Computed values

Task: estimate the HSE06 result for MnSn2O5 (space group Cmcm).
Answer: formation energy -1.7 eV/atom

Task: estimate the r2SCAN+rVV10 result for Hf15Ti4C16As4 (space group P6_3mc, No. 186).
Answer: formation energy -1.0 eV/atom

Q: What does r2SCAN give for the Zr-Sn compound Zr3Sn (space group I4/mmm, No. 139)?
A: The formation energy is -0.4 eV/atom.

Task: estimate the PET-MAD corrected by r2SCAN+rVV10, by classical dynamics result for Ag2CdSnS4 (space group Pm) (remark: an upper limit).
Answer: log tracer diffusion coefficient of Ag (or its upper limit) at 600 K in the perfect crystal -8.39 log₁₀ of cm²/s